DFT results

vacuum-separated ZrO2 (001) slab containing 8 cation planes and constructed from the non-centrosymmetric orthorhombic structure (space group Pca2_1), polar axis along c, bare slab, optimized in-plane lattice constants, areas and face labels from the as-cut cell and its polarization
functional: r2SCAN+rVV10
remark: not checked against measurements; the film left that phase as it relaxed, and what it became depends on the search
energy gained by relaxing the in-plane lattice: 34.8 meV per cation